Calculated properties

We ran PBE on zinc metastannate (ZnSnO₃) in R3c (-1.2% biaxial strain in the (0001) plane) and found that its me* is 0.18 m_e.
When AgTe in Pnma is calculated with PBE, the me* is 0.20 m_e.
We ran vdW-DF2 on a 2D slab of tin dioxide (SnO₂) (+1% uniaxial strain in its plane, at right angles to a shortest lattice vector) and found that its me* is 0.35 m_e.
When Al₄TeSe₂S in P3 (+2% biaxial strain in the (0001) plane, other dimensions held) is calculated with PBE+D3(BJ), the me* is 0.47 m_e.
We ran PBE on Ag₃Cl₂Br in P6̄m2 and found that its me* is 0.24 m_e.
When Al₄P₃As in Amm2 (+1.2% uniaxial strain along [010]) is calculated with r2SCAN (remark: doubtful), the me* is 0.31 m_e.
When Zr₃HfO₈ in Pmm2 (+3% uniaxial strain along [001], other dimensions held) is calculated with r2SCAN, the me* is 0.93 m_e.
When SnSi₄C₅ in I4̄m2 (+2.25% shear strain between [110] and [001]) is calculated with GFN1-xTB (tight binding), the me* is 0.45 m_e.